Calculated properties

Crystal & Case & Method & Remark & Molecular adsorption energy (negative if bound) [eV] \\
\hline
clean Ru(0001) & tetrakis(tert-butoxo)hafnium adsorbed on a full inhibitor layer of aniline (bound by aniline → C6H6N* + ½ H2; 1.9 per nm²), less one molecule per cell,, 1.57 nm² cell & rev-vdW-DF2//r2SCAN+rVV10 & not checked against measurements & -1.07 \\
amorphous SiO$_2$ surface with an OH density of 4.1 nm⁻² & bis(cyclopentadienyl)dimethylhafnium adsorbed on a full inhibitor layer of butylphosphonic acid (bound by BuPO3H2 + OH* → PC4H10O3* + H2O; 3.4 per nm²), 1.45 nm² cell & HSE06-D3(BJ)//r2SCAN+rVV10 & not checked against measurements; one patch of a glass that a learned potential made; the slab has a lower form & -0.85 \\